DFT results

## Sc2Zr3Ti3P4 in Pmm2
hybrid DFT (HSE06) results
volume: 17 Å³ per atom

## TaNb4CN4(110) in I4mm, film 6.6 angstroms in thickness
PBEsol+DMFT results
largest lasting moment of a d shell in the paramagnet: 0.131 μB
largest instantaneous moment of a d shell: 1.645 μB
mass enhancement of the quasiparticles: 1.085

## AgCu2 in I4/mmm, neutral Ag vacancy, 27-atom cell, Cu-rich
BEEF-vdW results
remark: doubtful: it includes the strain energy of another functional's geometry
formation energy: 0.8 eV

## Sc6ZnIn in P4/mmm
hybrid DFT (HSE06) results
density of states within about 0.4 eV of the Fermi level: 1.080 states/eV per atom

## CdAl4P4S in Cm
MS0 results
onset of strong absorption (10 per μm): 3.868 eV
reflectance at 589 nm: 21.89 %
refractive index at 589 nm: 2.759
extinction coefficient at 589 nm: 0.000
refractive index at 193 nm: 2.086
extinction coefficient at 193 nm: 2.648

## Y8SiSe3S4 in R-3m, V_S (q = 0) defect (site 1 of 2), 32-atom supercell, referenced to the pure elements
hybrid DFT (HSE06) results
remark: doubtful: it includes the strain energy of another functional's geometry
formation energy: 4.3 eV

## YbPdBi in F-43m, (110) surface, 9.4 Å film
DFT (r2SCAN) results
mean distance to the nearest neighbour: 2.797 Å
distance between the film's outermost nuclei: 7.237 Å
shortest distance between two atoms: 2.743 Å

## ScNiCu(110) in I4mm, film 4.5 angstroms in thickness
DFT-PBEsol results
remark: doubtful
density of states within about 0.2 eV of the Fermi level: 0.637 states/eV per atom

## Ta2NbMoSe8 in Imm2, P_Se defect (site 4 of 4), 1 out of 16
rVV10 results
remark: doubtful: the cells may differ in a second way, such as a distortion that only some of them made, so their differences needn't come from the stated change
density of states within about 0.4 eV of the Fermi level: 0.589 states/eV per atom

## NaLa2TlSe4 in P2/m
DFT-PBEsol results
bulk modulus: 38 GPa

## Ti3MoNi2(110) in P4/mmm, film 6.6 angstroms in thickness
DFT (r2SCAN) results
density of states within about 0.2 eV of the Fermi level: 1.137 states/eV per atom

## TiVO4 in Pmc21
hybrid DFT (HSE06) results
largest spin moment on one atom: 0.790 μB

## Pt5PdSe12 in C2/m, As substituting for Se (site 4 of 4), 1 in 24
DFT (LDA) results
remark: doubtful: it includes the strain energy of another functional's geometry
substitution energy: 0.2 eV

## Zn5SSe3Te in R3m, (11-20) surface, 8.0 Å film
hybrid DFT (HSE06) results
electron affinity: 3.4 eV

## LaZn2In, thin (001)-oriented layer, ≈8-Å-thick layer, indices in the ordered crystal's lattice basis
DFT (r2SCAN) results
work function: 3.5 eV

## In2Al2N3P in P3m1
DFT (r2SCAN) results
lattice constant a: 3.425 Å
lattice constant c: 11.68 Å